According to MGGAC, tin on the gallium site (SnGa) (site 2 of 2) in BiGa2Sr5 in I4/mcm (dopant: Sn, 12.5%) has a N(E) within ~0.4 eV of E_F of 0.715 states/eV per atom.
According to HSE12s, selenium on the carbon site (SeC) in AlTi3C in R-3m (1 out of 7) has a N(E) within ~0.4 eV of E_F of 0.595 states/eV per atom.
At the PBEsol level, titanium on the vanadium site (Ti_V) in 211 MAX phase AlV2C (1 out of 16) shows a N(E) within ~0.4 eV of E_F of 0.527 states/eV per atom.
At the MS0 level, Ir3Ge in I4/mcm shows a N(E) within ~0.4 eV of E_F of 0.595 states/eV per atom.
According to LDA, a neutral Ga vacancy (site 4 of 5) in SrAg3Ga9 in P-1 (26-atom cell) (remark: doubtful: a label or description may not fit the structure that was computed) has a N(E) within ~0.4 eV of E_F of 0.331 states/eV per atom.
According to HSE06, TiHf7C8 in P4/mmm has a N(E) within ~0.4 eV of E_F of 0.100 states/eV per atom.
At the r²SCAN+SOC level, In3GaTe4 in Cmmm shows a N(E) within ~0.4 eV of E_F of 0.413 states/eV per atom.
According to PBEsol, palladium on the ruthenium site (PdRu) (13-fold site) in Ru5NbTa2Ti2 in P4/mmm (1 out of 20) has a N(E) within ~0.4 eV of E_F of 0.630 states/eV per atom.
According to MS-B86bl, the neutral strontium vacancy (VSr) (16-fold site) in Ag2Au9Sr3 in C2/m (cell size N_atoms = 28) has a N(E) within ~0.4 eV of E_F of 0.301 states/eV per atom.
At the r²SCAN+SOC level, a neutral Ti-on-Pt antisite (site 3 of 3) in Ti2RuPt5 in Pbam (32-atom cell) shows a N(E) within ~0.4 eV of E_F of 0.501 states/eV per atom.
According to r²SCAN+SOC, Zr2HfSc in Pnma has a N(E) within ~0.4 eV of E_F of 0.926 states/eV per atom.
At the N12 level, GaY5Ge3 in Cm shows a N(E) within ~0.4 eV of E_F of 0.705 states/eV per atom.
According to HSE06, Si substituting for P in BaNbP2O8 in P-3m1 (16.7% Si) has a N(E) within ~0.4 eV of E_F of 0.215 states/eV per atom.
According to PBEsol, tantalum on the vanadium site (Ta_V) (site 3 of 4) in Nb2V2C3Si in P3m1 (dopant: Ta, 25%) has a N(E) within ~0.4 eV of E_F of 0.496 states/eV per atom.
At the PBEsol level, a neutral gallium antisite on the iridium site (GaIr) (5-fold site) in GaIr3Y2Si4 in P-4m2 (cell size N_atoms = 30) (remark: doubtful: the average over energy may be far from the value at the Fermi level itself, and can even change the other way) shows a N(E) within ~0.4 eV of E_F of 0.406 states/eV per atom.
According to HISS, a neutral Si-on-Ni antisite (next to 5 Si and 3 V) in VNi2Si3 in R3m (24-atom cell) has a N(E) within ~0.4 eV of E_F of 0.291 states/eV per atom.